## Fe3 O5 Sr2 (space group Cmmm, #65)
HSE results
net spin moment: 1.20 Bohr magnetons per atom

## In1 La1 Se2 (space group R3m, #160), at the lattice parameters of YInSe2
PET-OMat-S (machine-learned potential) results
lowest zone-centre optic mode frequency (negative when imaginary): 43.85 cm⁻¹